DFT results

| formula | system | functional | remark | result |
|---|---|---|---|---|
| H-terminated Si0.5Ge0.5(100)-(2×1) with one H per dimer atom | etch step (*Si)SiF3 + HF(g) → *SiH + SiF4(g) (HF breaking the last Si-Si back bond; once the site has reacted with 2 HF), reactant geometry at the Si center: r(Si-F) = 1.58, 1.59, 1.59 Å, r(Si-Si) = 2.33 Å, the 2.33 Å bond dissociates, in-plane cell area 1.22 nm² | r2SCAN+rVV10 | may include the relief of strain in an etched pit; one random arrangement of the alloy | change in perpendicular dipole moment per cell from the starting surface to the end of the step (positive towards the vacuum, any evolved gas removed) 0.20 e Å |
| Si(100)-(2×1):F with one F per dimer atom | etch step F2(g) → F (on a further Si and a further Si) + F (on the site's own Si), with the surface's Si-Si parted (the first reaction of F2 near the Si-Si dimer bond of (*Si)2(*SiF)SiF; biaxially strained by +2%), 1.23 nm² slab model | r2SCAN+rVV10 | - | outward supercell dipole with surface-bound products minus that of the starting surface -0.02 e Å |
| low-cristobalite SiO2(101) carrying 4.9 single silanol (≡Si–OH) sites per nm² | etch step (*NH)SiF3 + H2O(g) → *NH2 + SiF3(OH)(g) (H2O breaking the last Si-N back bond), 1.63 nm² slab model | r2SCAN+rVV10 | - | change in perpendicular dipole moment per cell from the starting surface to the end of the step (positive towards the vacuum, any evolved gas removed) 0.34 e Å |